Computed values

At the HSE12+SOC level, a (110) film of HfO2 (about 11 Å thick) shows a VBM depth below vacuum of 6.93 eV.